Calculated properties

compound, functional, product of the electron mobility and the 3/2 power of the relative DOS effective mass [cm²/(V s)], p-type weighted mobility μp(md*/m0)^(3/2) [cm²/(V s)], "basal-plane hole mobility (tetragonal, trigonal or hexagonal crystal) [cm²/(V s)]", "electron mobility along the c axis of a tetragonal, trigonal or hexagonal crystal [cm²/(V s)]", ambipolar charge-carrier mobility (μ_amb) [cm²/(V s)]
anatase TiO2, "PBEsol, with HSE06's band energies", 140, 170, 17, 39, 38